Crystal & Symmetry & Theory & Remark & Bulk elastic modulus [GPa] \\
\hline
BaCaOS & P6_3mc & HSE06 & - & 50 \\
MgRh2ZnGa2 & P-3m1 & PET-MAD-S 1.6 (machine-learned potential) & - & 124 \\
ordered AlP0.25As0.75 & Pmm2 & PET-MAD-S 1.6 (machine-learned potential) & - & 70 \\
BaMgAsBr & P4/nmm & PET-MAD-S 1.6 (machine-learned potential) & - & 32 \\
Na2SnTeO6 & R-3 & CAM-B3LYP+SOC & - & 165 \\
Zr8Co3Ni & P422 & PET-OMat-S (machine-learned potential) & - & 105 \\
Rb3K3TeS2Se3 & R3 & PET-OMat-S (machine-learned potential) & - & 14 \\
Cd2Be3STe4 & R3m & PBEsol & - & 55 \\
BeZn3SeTe3 & Amm2 & PBEsol & - & 56 \\
SrZn2AlSi & I4mm & PET-OMat-S (machine-learned potential) & - & 54 \\
YScBi2O8 & P2 & MACE-MPA-0 (machine-learned potential) & - & 123 \\
Ag2HgSnTeSe3 & Cm & PET-OMat-S (machine-learned potential) & - & 40 \\
Ba2Au3Ga & Pmm2 & PBEsol & - & 52 \\
HfZrCdAg & P4mm & PET-MAD-S 1.6 (machine-learned potential) & doubtful: it relaxed to a cell whose proportions differ from the given one's by over 8% & 84 \\
Pb2F2ClBr & P4mm & PBEsol & - & 49 \\
SrCaAg2Zn2Si4 & C222 & PBEsol & - & 82 \\